First-principles data

β-Li2SO4 [P21/c] (-1% uniaxial strain along [010]) was studied in PBE, where its energy relative to the unstrained cell equals 0.301 meV/atom and its uniaxial stress, positive in tension equals -0.565 GPa.